Simulation summary

Q: What does r2SCAN give for LiNbO<sub>2</sub> (R3m, no. 160) (T/K = 300)?
A: The frequency below which phonons contribute 50% of κ<sub>L</sub> is 146 1/cm and the frequency below which phonons contribute 90% of κ<sub>L</sub> is 292 1/cm.

Q: What does r2SCAN give for Ba<sub>2</sub>Sr(BO<sub>3</sub>)<sub>2</sub> (C2/m, no. 12)?
A: The average frequency weighted by the Ba partial VDOS is 98 1/cm, the average frequency weighted by the Sr partial VDOS is 156 1/cm, the average frequency weighted by the B partial VDOS is 879 1/cm and the average frequency weighted by the O partial VDOS is 433 1/cm.

Q: What does r2SCAN give for BeCdGe<sub>2</sub>As<sub>4</sub> (I-4, no. 82) (T/K = 600)?
A: The cubic anharmonicity of the forces at classical thermal amplitudes as a percentage of the harmonic term is 23, the % of heat-carrying phonon scattering from 4ph processes is 18 and the percent of lattice heat conduction due to interband phonon tunneling is 1.

Q: What does r2SCAN give for K3PtH5 (P4/mbm)?
A: The frequency ω of the strongest infrared-active mode is 1707 1/cm, the I<sub>IR</sub> of the strongest band is 2267 km/mol, the total infrared absorption intensity is 7917 km/mol and the highest LO frequency of the IR-active modes is 1779 1/cm.

Task: estimate the r2SCAN + spin-orbit coupling result for conduction electrons in TiGeO<sub>4</sub> (I-4m2, no. 119).
Answer: 300 K Seebeck coefficient when doped to 1e+18 carriers per cubic centimeter -615 μV/K, 300 K Seebeck coefficient when doped to 1e+19 carriers per cubic centimeter -417 μV/K, 300 K Seebeck coefficient when doped to 1e+20 carriers per cubic centimeter -220 μV/K and 300 K Seebeck coefficient when doped to 1e+21 carriers per cubic centimeter -48 μV/K

Task: estimate the r2SCAN + spin-orbit coupling result for conduction electrons in ScCl<sub>3</sub> (R-3, no. 148) (remark: The electrons are so heavy that they may hop rather than move in bands, which the calculation assumes).
Answer: 600 K Seebeck coefficient when doped to 1e+18 carriers per cubic centimeter -848 μV/K, 600 K Seebeck coefficient when doped to 1e+19 carriers per cubic centimeter -649 μV/K, 600 K Seebeck coefficient when doped to 1e+20 carriers per cubic centimeter -451 μV/K and 600 K Seebeck coefficient when doped to 1e+21 carriers per cubic centimeter -250 μV/K

Task: estimate the r2SCAN+rVV10 and r2SCAN result for PbS<sub>3</sub> (P2<sub>1</sub>/m, no. 11).
Answer: average energy of the polar longitudinal-optic modes 23 meV

Q: What does HSE06 give for the Ni 2p3/2 core level of CaNi2Si2 (I4/mmm)?
A: The core-level binding energy referenced to the Fermi level is 850.57 eV.